Calculated properties

Within r2SCAN, ZnCa3S4 (P-43m) is found to have a Debye mean of the sound speeds of 2.22 km/s, a highest sound speed in any direction of 5.33 km/s, a lowest sound speed in any direction of 1.47 km/s, an acoustic impedance of a polycrystal of 11.9 MRayl and a least lattice thermal conductivity at 300 K by Cahill's model of 0.51 W/(m K).
Mg2Si5N8 (Cc) was studied in r2SCAN, where its Debye mean of the sound speeds equals 6.79 km/s, its highest sound speed in any direction equals 10.76 km/s, its lowest sound speed in any direction equals 5.79 km/s, its acoustic impedance of a polycrystal equals 30.6 MRayl and its least lattice thermal conductivity at 300 K by Cahill's model equals 1.60 W/(m K).